Simulation summary

| Formula | Symmetry | System | Method | Result |
|---|---|---|---|---|
| orthorhombic CaZrO3 | Pnma | Ta substituting for Ca, 12.5% Ta | DFT (PBEsol) | total spin magnetic moment of the cell 1 μB; largest on-site spin moment 0.298 μB |
| In5AlP3As3 | P1, triclinic | Si_P defect (site 3 of 3), 1 out of 6 | PET-MAD-S 1.6 (machine-learned potential) | substitutional energy 1.8 eV |